Computed values

formula; symmetry; functional; crystal density [g/cc]; energy above the convex hull of competing phases [meV/atom]; cohesive energy of the solid [eV atom⁻¹]; density of states at the Fermi level [per eV per atom]
TaGaAl₂; I4/mmm, no. 139; DFT-r2SCAN; 8.09; -33; 4.84; 0.127